DFT results

1. β-Si3N4(0001) with 6.0 NH2 and 6.0 NH per nm², band of the Mo-C stretch of C bonded to Mo and O (mixed with the torsion of NH2 bonded to Si; the lower in wavenumber of 2 such; one mode per cell) at the reacting site after the step Mo(CO)6 → Mo(CO)5* + CO, 1.5 nm² cell: r2SCAN+rVV10 (remark: the product may have lower forms) bond length averaged over the stretching bonds 2.025 Å, Cartesian spring constant between the bonded atoms along the internuclear axis 5.6 eV/Å²